{"compound": "Cu2ScInO4", "space_group": "P-3m1", "method": "r2SCAN", "indium 5p occupation number per atom": 0.7, "band center ε_5p − E_VBM of occupied In states [eV]": -4.88, "oxygen 2p occupation number per atom": 5.0, "band center ε_2p − E_VBM of occupied O states [eV]": -4.27}